Relaxed structures from a DFT study of C on Si's site near the interface of Al2O3 on 4H-SiC(0001)

They can include metastable forms and reference structures, such as a clean host or a free molecule. Learned potentials proposed many of the starting structures, and made any amorphous part.

A periodic cell (Al50C76H4O81Si74, charge +2), relaxed in r2SCAN:
285
Lattice="11.0974 0 0 -0.4268 11.0892 0 0.2194 0.2714 24.2736" pbc="T T T"
C 8.164 0.779 0.12
C 10.31 3.06 0.22
C 7.299 3.727 0.211
C 4.266 4.42 0.173
C 6.469 6.637 0.22
C 0.424 8.191 0.205
C 5.571 9.611 0.175
C 0.044 0.073 0.287
C 5.159 1.498 0.31
C 3.412 7.495 0.271
C 8.665 8.897 0.251
C 2.572 10.46 0.284
C 2.199 2.318 0.373
C 1.275 5.215 0.372
C 9.444 5.96 0.426
Si 6.47 0.246 0.795
Si 8.591 2.501 0.787
Si 5.594 3.25 0.835
Si 4.725 6.168 0.757
Si 6.877 8.381 0.78
Si 0.444 1.823 0.881
Si 7.715 5.429 0.896
Si 1.688 6.994 0.862
Si 3.909 9.187 0.894
Si 0.859 9.877 0.884
Si 8.985 10.664 0.851
Si 3.477 1.054 0.98
Si 2.624 4.035 0.999
Si 10.688 4.719 1.05
Si 9.9 7.68 0.981
C 6.453 0.276 2.721
C 8.584 2.501 2.728
C 5.586 3.247 2.749
C 4.718 6.204 2.701
C 6.891 8.418 2.707
C 3.457 1.039 2.827
C 0.476 1.783 2.782
C 2.602 4.003 2.848
C 7.716 5.45 2.786
C 1.732 6.945 2.773
C 9.867 7.689 2.839
C 3.872 9.182 2.772
C 0.896 9.908 2.779
C 9.008 10.65 2.753
C 10.701 4.72 2.884
Si 5.17 7.924 3.345
Si 1.743 0.539 3.419
Si 9.855 1.283 3.392
Si 6.878 2.005 3.358
Si 3.898 2.768 3.432
Si 8.98 4.213 3.427
Si 6.003 4.974 3.38
Si 3.03 5.738 3.41
Si 8.146 7.181 3.393
Si 2.166 8.669 3.402
Si 10.281 9.423 3.417
Si 7.302 10.142 3.364
Si 4.327 10.889 3.401
Si 0.895 3.491 3.459
Si 0.042 6.457 3.456
C 1.75 0.537 5.319
C 9.857 1.282 5.303
C 6.867 2.005 5.28
C 3.889 2.756 5.322
C 0.897 3.489 5.341
C 8.991 4.223 5.32
C 6.006 4.973 5.286
C 3.027 5.72 5.309
C 0.037 6.451 5.337
C 8.148 7.186 5.289
C 5.161 7.925 5.261
C 2.163 8.665 5.299
C 10.279 9.424 5.315
C 7.297 10.14 5.271
C 4.309 10.882 5.295
Si 6.442 0.273 5.889
Si 3.463 1.028 5.93
Si 0.469 1.765 5.943
Si 8.566 2.502 5.925
Si 5.6 3.247 5.914
Si 2.606 3.99 5.937
Si 10.703 4.721 5.944
Si 7.715 5.466 5.913
Si 4.735 6.205 5.912
Si 1.743 6.941 5.937
Si 9.85 7.693 5.925
Si 6.868 8.416 5.886
Si 3.873 9.152 5.894
Si 0.891 9.9 5.933
Si 8.991 10.651 5.924
C 6.431 0.257 7.792
C 3.476 1.027 7.838
C 0.476 1.76 7.838
C 8.557 2.504 7.826
C 5.609 3.246 7.815
C 2.608 3.98 7.831
C 10.703 4.717 7.836
C 7.728 5.475 7.803
C 4.737 6.199 7.811
C 1.738 6.927 7.827
C 9.848 7.699 7.811
C 6.874 8.403 7.777
C 3.856 9.143 7.791
C 0.891 9.894 7.827
C 8.978 10.658 7.834
Si 8.092 0.786 8.443
Si 5.204 1.512 8.423
Si 10.274 2.983 8.445
Si 7.306 3.775 8.449
Si 4.318 4.47 8.437
Si 9.43 5.978 8.444
Si 6.445 6.691 8.433
Si 3.442 7.416 8.435
Si 8.56 8.922 8.44
Si 5.57 9.598 8.386
Si 2.597 10.39 8.445
Si 2.194 2.254 8.46
Si 1.319 5.201 8.459
Si 0.46 8.162 8.452
Si 10.701 11.122 8.451
C 5.514 9.33 10.241
C 5.328 1.472 10.336
C 10.261 2.959 10.336
C 4.324 4.451 10.342
C 9.453 6.005 10.321
C 6.44 6.693 10.328
C 3.425 7.388 10.34
C 8.55 8.94 10.331
C 10.668 11.111 10.342
C 7.912 0.802 10.373
C 2.24 2.237 10.383
C 7.319 3.828 10.373
C 1.323 5.172 10.369
C 0.469 8.152 10.351
C 2.603 10.398 10.361
Si 0.482 1.738 10.927
Si 8.535 2.54 10.93
Si 10.683 4.718 10.95
C 6.487 0.722 10.977
Si 3.549 1.013 10.974
Si 5.647 3.294 10.952
Si 2.622 3.974 10.972
Si 4.745 6.195 10.954
Si 1.715 6.893 10.98
Si 9.852 7.726 10.981
Si 6.899 8.408 11.039
Si 3.823 9.107 10.958
Si 0.872 9.867 10.969
Si 8.907 10.666 10.953
Si 7.804 5.557 11.054
O 6.314 0.214 12.135
H 0.513 1.709 12.401
H 4.726 6.178 12.444
O 10.596 4.698 12.532
O 3.73 1.09 12.646
O 8.408 2.485 12.576
O 5.619 3.183 12.613
O 1.808 6.856 12.641
O 9.73 7.918 12.631
O 6.889 8.28 12.625
O 3.8 9.21 12.591
O 0.872 9.661 12.61
O 9.02 10.767 12.572
O 2.781 3.999 12.651
O 8 5.726 12.678
Al 4.162 10.738 13.461
Al 3.995 2.908 13.621
Al 8.114 7.454 13.594
Al 9.397 4.189 13.703
Al 1.913 8.441 13.729
Al 10.154 9.457 13.726
Al 9.559 1.089 13.76
Al 6.935 2.513 13.842
Al 2.552 5.431 13.955
O 10.324 2.665 14.139
O 10.504 11.163 14.383
O 7.913 1.066 14.557
O 5.19 1.993 14.648
O 7.785 3.855 14.629
O 8.672 8.955 14.627
O 2.69 10.136 14.561
O 3.946 4.418 14.749
O 2.85 7.099 14.738
O 2.086 1.756 14.801
O 0.42 8.735 14.802
Al 1.113 11.13 14.876
O 1.265 4.587 14.971
O 5.17 10.446 15.005
Al 0.72 2.845 15.053
O 9.787 5.32 15.062
O 7.612 6.859 15.253
Al 6.671 11.193 15.745
Al 7.956 5.201 15.785
Al 0.152 5.535 16.014
Al 3.847 9.622 16.034
Al 8.137 8.417 16.241
Al 4.759 1.448 16.267
Al 4.465 4.447 16.443
Al 2.849 7.195 16.505
O 10.987 2.413 16.617
Al 0.369 8.639 16.643
O 0.611 10.744 16.6
O 0.996 6.919 16.676
O 6.262 4.41 16.767
O 4.549 8.029 16.803
O 2.325 8.924 16.82
O 6.423 1.403 16.877
O 7.337 10.037 16.882
O 3.51 11.143 16.953
O 4.069 2.825 17.153
O 9.694 8.484 17.159
O 8.924 5.103 17.334
O 3.273 5.572 17.281
Al 0.259 0.998 17.605
O 0.37 4.717 17.648
Al 6.873 2.964 17.712
O 7.292 7.462 17.719
Al 10.065 3.589 17.756
Al 1.956 10.487 17.823
O 8.557 2.649 18.091
Al 5.628 7.793 18.211
O 1.899 1.135 18.361
Al 1.894 5.203 18.432
Al 8.658 6.518 18.38
O 9.676 11.22 18.539
Al 3.308 2.166 18.612
O 0.585 9.094 18.592
Al 7.112 10.329 18.678
O 5.54 9.495 18.886
Al 9.902 9.122 18.989
O 10.688 2.575 19.191
O 2.398 3.594 19.227
O 2.705 10.018 19.319
Al 9.162 1.46 19.397
O 6.169 3.473 19.358
O 9.833 7.275 19.44
O 7.379 0.832 19.536
O 4.623 1.197 19.462
O 5.354 6.472 19.512
O 8.177 9.318 19.604
O 1.694 6.467 19.69
Al 4.31 10.476 19.683
O 8.137 5.532 19.768
Al 1.783 8.447 19.821
Al 6.477 5.134 19.945
Al 1.03 2.852 20.121
Al 5.929 2.058 20.456
O 3.385 8.159 20.598
Al 9.435 6.303 20.933
O 10.2 9.717 20.936
O 1.528 1.371 21.036
Al 4.415 6.906 21.059
O 9.627 1.182 21.196
O 0.66 4.194 21.177
Al 1.5 5.826 21.433
Al 8.511 9.194 21.401
O 4.506 10.349 21.445
Al 11.162 0.271 21.484
O 1.361 9.113 21.508
O 4.421 2.56 21.596
O 3.414 5.481 21.601
O 11.024 6.853 21.748
O 8.277 7.408 21.716
O 7.206 2.343 21.791
O 6.44 5.152 21.781
O 5.72 7.891 21.856
O 9.243 4.698 22.019
Al 3.02 9.336 22.043
O 7.268 10.373 21.96
Al 2.991 1.439 22.126
Al 8.265 0.951 22.376
Al 7.652 3.962 22.517
Al -0.005 8.532 22.525
Al 5.755 9.611 22.48
Al 3.933 4.069 22.608
Al 6.876 6.792 22.564
Al 10.835 4.197 22.731
O 2.744 10.958 23.041
O 0.384 0.355 23.142
O 3.496 8.029 23.119
O 9.367 9.159 23.113
O 2.6 2.814 23.175
O 1.223 5.243 23.22
H 5.352 1.762 23.49
H 9.718 6.28 23.612

A periodic cell (Al50C76H4O81Si74, charge +2), relaxed in r2SCAN:
285
Lattice="11.0974 0 0 -0.4268 11.0892 0 0.2194 0.2714 24.2736" pbc="T T T"
C 8.172 0.788 0.116
C 10.318 3.068 0.219
C 7.308 3.736 0.208
C 4.274 4.426 0.166
C 6.476 6.645 0.217
C 0.433 8.196 0.203
C 8.673 8.905 0.248
C 5.578 9.618 0.17
C 0.052 0.083 0.285
C 5.168 1.507 0.305
C 3.421 7.498 0.267
C 2.581 10.464 0.281
C 2.206 2.325 0.369
C 1.285 5.22 0.368
C 9.454 5.968 0.421
Si 6.479 0.256 0.789
Si 8.6 2.512 0.783
Si 5.602 3.26 0.83
Si 4.733 6.176 0.752
Si 6.886 8.39 0.772
Si 8.995 10.675 0.842
Si 0.452 1.831 0.877
Si 7.724 5.439 0.892
Si 1.697 6.999 0.854
Si 3.917 9.193 0.886
Si 0.865 9.889 0.873
Si 3.485 1.063 0.971
Si 2.633 4.043 0.993
Si 10.699 4.728 1.046
Si 9.908 7.688 0.978
C 6.468 0.289 2.713
C 8.601 2.516 2.721
C 5.602 3.261 2.742
C 4.734 6.214 2.698
C 6.905 8.431 2.699
C 9.023 10.663 2.744
C 3.471 1.052 2.817
C 0.493 1.797 2.776
C 2.619 4.015 2.844
C 7.731 5.465 2.783
C 1.746 6.952 2.764
C 9.878 7.698 2.835
C 3.886 9.191 2.764
C 0.908 9.92 2.766
C 10.717 4.731 2.879
Si 6.895 2.023 3.346
Si 5.186 7.936 3.335
Si 1.757 0.551 3.406
Si 9.872 1.298 3.383
Si 3.915 2.781 3.423
Si 8.996 4.23 3.422
Si 6.019 4.988 3.376
Si 3.047 5.75 3.404
Si 0.057 6.469 3.448
Si 8.157 7.198 3.393
Si 2.175 8.678 3.382
Si 10.296 9.434 3.402
Si 7.319 10.154 3.353
Si 4.342 10.902 3.386
Si 0.912 3.504 3.454
C 1.77 0.549 5.306
C 9.883 1.3 5.293
C 6.895 2.029 5.263
C 3.914 2.769 5.315
C 0.922 3.506 5.337
C 9.012 4.249 5.315
C 6.029 4.991 5.285
C 3.052 5.735 5.307
C 0.055 6.465 5.329
C 8.159 7.211 5.298
C 5.18 7.941 5.256
C 2.17 8.673 5.273
C 10.298 9.434 5.295
C 7.321 10.157 5.26
C 4.332 10.895 5.278
Si 6.473 0.302 5.859
Si 3.485 1.039 5.911
Si 0.497 1.781 5.934
Si 8.596 2.526 5.909
Si 5.627 3.265 5.905
Si 2.635 4.004 5.932
Si 10.727 4.738 5.939
Si 7.734 5.489 5.92
Si 4.762 6.222 5.912
Si 1.761 6.952 5.924
Si 9.87 7.708 5.917
Si 6.882 8.444 5.893
Si 3.873 9.16 5.851
Si 0.905 9.911 5.909
Si 9.022 10.664 5.901
C 3.839 9.149 7.739
C 6.474 0.286 7.758
C 3.505 1.033 7.817
C 0.518 1.779 7.833
C 8.603 2.535 7.804
C 5.646 3.265 7.807
C 2.65 3.996 7.829
C 10.736 4.737 7.831
C 7.75 5.511 7.815
C 4.773 6.222 7.82
C 1.758 6.938 7.816
C 9.869 7.714 7.802
C 6.867 8.465 7.826
C 0.903 9.901 7.803
C 9.026 10.669 7.802
Si 5.523 9.667 8.247
Si 8.176 0.812 8.398
Si 5.237 1.526 8.391
Si 10.319 3.005 8.441
Si 7.349 3.797 8.445
Si 4.365 4.488 8.439
Si 9.462 5.995 8.448
Si 3.459 7.419 8.416
Si 0.481 8.172 8.442
Si 8.601 8.95 8.444
Si 2.589 10.405 8.415
Si 10.741 11.141 8.433
Si 2.243 2.269 8.454
Si 1.353 5.209 8.453
Si 6.475 6.738 8.471
O 5.021 9.66 9.959
C 8.116 0.876 10.33
C 5.451 1.401 10.301
C 10.339 2.987 10.336
C 4.413 4.462 10.348
C 9.501 6.014 10.329
C 3.45 7.388 10.335
C 0.523 8.15 10.347
C 8.698 8.961 10.323
C 2.544 10.41 10.343
C 10.741 11.145 10.33
C 2.339 2.241 10.384
C 7.384 3.855 10.367
C 1.378 5.17 10.366
C 6.501 6.834 10.374
C 6.681 0.438 10.591
C 6.149 10.168 10.689
Si 3.652 0.977 10.945
Si 0.564 1.763 10.922
Si 8.609 2.57 10.919
Si 5.734 3.234 10.909
Si 3.682 9.102 10.883
Si 9.019 10.706 10.898
Si 2.703 3.985 10.957
Si 10.74 4.728 10.951
Si 7.828 5.596 11.048
Si 4.819 6.235 10.963
Si 1.755 6.881 10.962
Si 9.922 7.721 10.983
Si 0.869 9.875 10.973
Si 7.075 8.537 11.103
H 0.587 1.717 12.398
O 4.089 9.303 12.424
O 10.657 4.702 12.539
H 4.75 6.215 12.452
O 9.026 10.767 12.535
O 3.867 1.021 12.628
O 8.442 2.494 12.576
O 5.695 3.176 12.591
O 1.799 6.847 12.634
O 9.769 7.907 12.643
O 0.876 9.642 12.622
O 2.847 4.005 12.65
O 8.057 5.693 12.689
O 6.985 8.283 12.669
Al 3.979 10.642 13.533
Al 4.133 3.023 13.595
Al 8.155 7.396 13.62
Al 9.533 1.108 13.72
Al 9.416 4.207 13.68
Al 10.063 9.468 13.721
Al 6.966 2.536 13.848
Al 1.728 8.328 13.792
Al 2.537 5.398 13.968
O 10.325 2.66 14.132
O 10.424 11.145 14.399
O 7.862 1.029 14.497
O 2.622 9.983 14.534
O 8.641 8.929 14.646
O 5.215 2.075 14.673
O 7.815 3.846 14.65
O 2.029 1.637 14.836
O 3.978 4.465 14.757
O 2.761 7.063 14.76
O 0.319 8.737 14.84
Al 1.021 11.043 14.89
O 1.275 4.533 14.99
O 5.09 10.469 15.001
Al 0.712 2.786 15.061
O 9.8 5.329 15.052
O 7.606 6.827 15.268
Al 6.632 11.185 15.729
Al 7.973 5.184 15.802
Al 0.15 5.492 16.03
Al 3.817 9.583 16.069
Al 4.728 1.445 16.248
Al 8.098 8.396 16.252
Al 4.468 4.443 16.464
Al 2.805 7.17 16.528
O 10.95 2.393 16.619
O 0.552 10.696 16.621
O 0.954 6.901 16.687
Al 0.311 8.615 16.69
O 6.262 4.394 16.782
O 4.52 8.003 16.802
O 2.292 8.899 16.838
O 6.396 1.382 16.871
O 7.295 10.023 16.864
O 3.457 11.133 16.917
O 4.045 2.816 17.15
O 9.644 8.45 17.191
O 8.949 5.106 17.34
O 3.257 5.556 17.293
Al 0.223 0.983 17.612
Al 6.851 2.939 17.725
O 0.379 4.682 17.662
O 7.262 7.446 17.722
Al 10.054 3.574 17.768
Al 1.919 10.475 17.826
O 8.539 2.646 18.101
Al 5.603 7.777 18.22
O 1.872 1.12 18.346
Al 8.657 6.531 18.379
Al 1.891 5.176 18.456
O 9.634 11.203 18.535
Al 3.287 2.146 18.608
O 0.557 9.077 18.604
Al 7.09 10.319 18.671
O 5.511 9.489 18.867
Al 9.874 9.123 19.019
O 10.678 2.549 19.19
O 2.391 3.572 19.239
O 2.685 10.01 19.312
Al 9.137 1.447 19.404
O 6.15 3.465 19.363
O 7.356 0.823 19.528
O 4.605 1.185 19.451
O 5.333 6.464 19.518
O 9.825 7.274 19.457
O 8.142 9.303 19.609
O 1.686 6.458 19.692
Al 4.291 10.466 19.683
O 8.124 5.535 19.759
Al 1.766 8.438 19.829
Al 6.466 5.13 19.945
Al 1.014 2.842 20.129
Al 5.906 2.052 20.463
O 3.373 8.159 20.595
Al 9.426 6.297 20.938
O 10.181 9.725 20.914
O 1.522 1.361 21.026
Al 4.403 6.909 21.074
O 9.614 1.179 21.194
O 0.648 4.192 21.172
Al 1.496 5.82 21.438
Al 8.502 9.191 21.408
O 4.502 10.343 21.439
Al 11.151 0.268 21.486
O 1.348 9.116 21.509
O 4.413 2.552 21.591
O 3.408 5.476 21.599
O 11.022 6.85 21.749
O 8.276 7.406 21.725
O 7.198 2.342 21.786
O 6.436 5.15 21.78
O 5.721 7.892 21.849
O 9.239 4.696 22.012
Al 3.01 9.339 22.046
O 7.264 10.375 21.962
Al 2.976 1.438 22.128
Al 8.259 0.953 22.381
Al 7.649 3.961 22.515
Al -0.001 8.518 22.538
Al 5.751 9.611 22.48
Al 3.933 4.067 22.607
Al 6.872 6.79 22.565
Al 10.831 4.201 22.733
O 2.747 10.959 23.033
O 0.395 0.379 23.135
O 3.502 8.027 23.108
O 9.379 9.167 23.104
O 2.598 2.821 23.168
O 1.225 5.243 23.215
H 5.361 1.771 23.484
H 9.727 6.286 23.608

A periodic cell (Al50C76H4O81Si74, charge +2), relaxed in r2SCAN:
285
Lattice="11.0974 0 0 -0.4268 11.0892 0 0.2194 0.2714 24.2736" pbc="T T T"
C 8.179 0.779 0.118
C 10.326 3.06 0.217
C 7.316 3.727 0.205
C 4.282 4.419 0.167
C 6.485 6.637 0.218
C 0.443 8.187 0.208
C 8.683 8.895 0.249
C 5.587 9.61 0.171
C 0.06 0.072 0.288
C 5.177 1.498 0.306
C 3.429 7.493 0.267
C 2.589 10.458 0.284
C 2.213 2.318 0.372
C 1.292 5.214 0.368
C 9.463 5.958 0.42
Si 6.487 0.247 0.792
Si 8.609 2.502 0.781
Si 5.61 3.252 0.829
Si 4.742 6.169 0.754
Si 6.895 8.381 0.773
Si 9.004 10.665 0.843
Si 0.461 1.822 0.876
Si 7.733 5.429 0.889
Si 1.708 6.993 0.86
Si 3.926 9.187 0.889
Si 0.878 9.879 0.879
Si 3.495 1.055 0.973
Si 2.641 4.036 0.993
Si 10.709 4.719 1.045
Si 9.919 7.678 0.979
C 6.481 0.28 2.717
C 8.613 2.503 2.719
C 5.613 3.252 2.742
C 4.748 6.207 2.7
C 6.922 8.419 2.701
C 9.039 10.648 2.746
C 3.485 1.043 2.821
C 0.506 1.785 2.776
C 2.631 4.008 2.843
C 7.745 5.45 2.781
C 1.766 6.948 2.772
C 9.898 7.685 2.835
C 3.904 9.185 2.768
C 0.931 9.907 2.774
C 10.732 4.721 2.879
Si 6.906 2.014 3.346
Si 5.201 7.929 3.34
Si 1.772 0.541 3.41
Si 9.885 1.285 3.378
Si 3.927 2.773 3.424
Si 9.011 4.215 3.42
Si 6.032 4.977 3.376
Si 3.062 5.741 3.406
Si 8.178 7.182 3.387
Si 2.205 8.672 3.401
Si 10.319 9.419 3.401
Si 7.333 10.143 3.354
Si 4.356 10.893 3.394
Si 0.926 3.493 3.452
Si 0.079 6.456 3.45
C 1.787 0.54 5.31
C 9.896 1.283 5.287
C 6.905 2.02 5.263
C 3.925 2.763 5.316
C 0.937 3.491 5.334
C 9.033 4.224 5.316
C 6.044 4.979 5.287
C 3.071 5.725 5.307
C 0.091 6.449 5.333
C 8.191 7.186 5.284
C 5.205 7.933 5.261
C 2.221 8.67 5.306
C 10.334 9.414 5.292
C 7.338 10.145 5.262
C 4.347 10.893 5.29
Si 6.483 0.295 5.866
Si 3.497 1.037 5.921
Si 0.506 1.768 5.929
Si 8.606 2.502 5.907
Si 5.634 3.255 5.911
Si 2.645 3.997 5.931
Si 10.748 4.721 5.939
Si 7.756 5.466 5.908
Si 4.776 6.216 5.912
Si 1.798 6.948 5.94
Si 9.902 7.685 5.907
Si 6.915 8.417 5.878
Si 3.932 9.166 5.906
Si 0.942 9.901 5.922
Si 9.05 10.639 5.881
C 6.488 0.29 7.76
C 3.507 1.043 7.828
C 0.514 1.764 7.825
C 8.603 2.496 7.821
C 5.638 3.255 7.822
C 2.648 3.995 7.826
C 10.753 4.716 7.833
C 7.774 5.468 7.799
C 4.784 6.221 7.811
C 1.808 6.945 7.836
C 9.917 7.681 7.79
C 6.931 8.41 7.772
C 3.946 9.177 7.832
C 0.957 9.893 7.817
C 9.064 10.629 7.771
Si 8.195 0.742 8.341
Si 5.226 1.523 8.423
Si 2.22 2.276 8.449
Si 10.313 2.983 8.442
Si 7.34 3.765 8.445
Si 4.353 4.501 8.437
Si 9.479 5.97 8.435
Si 6.499 6.691 8.429
Si 0.518 8.165 8.445
Si 8.64 8.9 8.398
Si 5.686 9.653 8.361
Si -0.326 11.118 8.422
Si 1.366 5.22 8.457
Si 3.515 7.454 8.462
Si 2.651 10.414 8.454
C 8.057 0.636 10.263
C 10.243 2.945 10.336
C 4.333 4.537 10.342
C 9.492 5.987 10.314
C 6.506 6.705 10.321
C 0.524 8.158 10.347
C 8.651 8.895 10.281
C 5.794 9.784 10.303
C 10.76 11.105 10.319
C 5.126 1.649 10.374
C 2.192 2.301 10.378
C 7.332 3.793 10.367
C 1.357 5.22 10.365
C 3.534 7.52 10.378
C 2.651 10.446 10.373
C 6.358 11.092 10.636
Si 0.47 1.754 10.92
Si 8.496 2.449 10.894
Si 5.629 3.371 10.945
Si 10.712 4.715 10.943
Si 9.055 10.587 10.875
Si 3.442 1.084 10.987
Si 2.636 4.027 10.96
Si 7.831 5.535 11.026
Si 4.802 6.264 10.96
Si 1.8 6.945 10.97
Si 9.911 7.696 10.974
Si 6.986 8.393 10.952
Si 4 9.275 10.954
Si 0.943 9.86 10.972
O 5.971 0.793 11.356
H 0.503 1.689 12.396
O 8.354 2.353 12.537
O 10.636 4.699 12.53
H 4.795 6.217 12.45
O 6.929 8.297 12.545
O 9.013 10.74 12.5
O 5.628 3.261 12.615
O 2.786 4.04 12.646
O 1.808 6.874 12.639
O 9.732 7.912 12.625
O 4.029 9.399 12.572
O 0.897 9.649 12.616
O 3.675 1.152 12.67
O 8.041 5.688 12.666
Al 4.045 3.012 13.589
Al 8.079 7.431 13.569
Al 3.899 10.791 13.591
Al 9.479 1.105 13.694
Al 9.39 4.259 13.684
Al 10.037 9.463 13.72
Al 6.917 2.524 13.818
Al 1.744 8.381 13.786
Al 2.497 5.429 13.967
O 10.255 2.677 14.107
O 10.379 11.151 14.386
O 7.826 1.025 14.508
O 5.154 2.037 14.64
O 7.779 3.852 14.603
O 8.579 8.94 14.611
O 2.562 10.077 14.591
O 3.919 4.46 14.756
O 2.744 7.095 14.769
O 0.294 8.742 14.826
O 1.959 1.683 14.856
Al 0.968 11.089 14.915
O 1.22 4.564 14.982
Al 0.639 2.821 15.05
O 9.758 5.359 15.053
O 5.033 10.535 15.063
O 7.548 6.838 15.225
Al 7.91 5.191 15.778
Al 6.608 11.2 15.752
Al 0.109 5.518 16.035
Al 3.77 9.619 16.097
Al 4.712 1.433 16.249
Al 8.062 8.398 16.231
Al 4.427 4.447 16.453
Al 2.778 7.189 16.535
O 10.887 2.413 16.61
O 0.501 10.717 16.634
O 0.926 6.917 16.691
Al 0.284 8.63 16.677
O 6.231 4.403 16.756
O 4.481 8.028 16.818
O 2.251 8.918 16.848
O 6.377 1.409 16.877
O 7.271 10.026 16.868
O 3.414 11.16 16.971
O 4.028 2.818 17.139
O 9.614 8.458 17.17
O 8.896 5.109 17.321
O 3.226 5.566 17.288
Al 0.172 1.014 17.622
Al 6.822 2.964 17.724
O 0.336 4.7 17.665
O 7.232 7.444 17.702
Al 10.012 3.59 17.769
Al 1.864 10.486 17.851
O 8.503 2.666 18.127
Al 5.579 7.789 18.221
O 1.824 1.136 18.363
Al 1.863 5.18 18.449
Al 8.626 6.533 18.369
O 9.582 11.212 18.529
Al 3.264 2.141 18.592
O 0.528 9.09 18.607
Al 7.075 10.323 18.678
O 5.491 9.498 18.869
Al 9.847 9.126 19.013
O 10.66 2.546 19.179
O 2.372 3.575 19.223
O 2.653 10.019 19.329
Al 9.108 1.457 19.415
O 6.122 3.476 19.361
O 9.805 7.273 19.441
O 7.33 0.825 19.541
O 4.58 1.193 19.456
O 5.32 6.473 19.52
O 8.117 9.291 19.609
O 1.67 6.46 19.69
Al 4.266 10.475 19.681
O 8.107 5.536 19.755
Al 1.741 8.441 19.834
Al 6.448 5.136 19.95
Al 1.003 2.833 20.116
Al 5.893 2.053 20.46
O 3.353 8.158 20.598
Al 9.418 6.296 20.928
O 10.163 9.736 20.899
O 1.512 1.363 21.033
Al 4.391 6.915 21.078
O 9.608 1.187 21.2
O 0.646 4.184 21.168
Al 1.491 5.814 21.433
Al 8.497 9.188 21.407
O 4.495 10.34 21.437
Al 11.143 0.266 21.489
O 1.332 9.119 21.518
O 4.411 2.552 21.596
O 3.404 5.475 21.598
O 11.015 6.847 21.741
O 8.271 7.403 21.722
O 7.193 2.342 21.784
O 6.43 5.149 21.783
O 5.715 7.89 21.851
O 9.237 4.693 22.006
Al 3.001 9.34 22.047
O 7.263 10.373 21.965
Al 2.971 1.439 22.128
Al 8.253 0.953 22.384
Al 7.647 3.959 22.512
Al 5.746 9.61 22.478
Al 3.934 4.066 22.607
Al 6.869 6.789 22.565
Al -0.001 8.504 22.551
Al 10.83 4.197 22.73
O 2.747 10.959 23.037
O 0.395 0.36 23.137
O 3.502 8.027 23.11
O 9.384 9.154 23.103
O 2.598 2.82 23.171
O 1.222 5.245 23.213
H 5.368 1.762 23.486
H 9.734 6.277 23.606
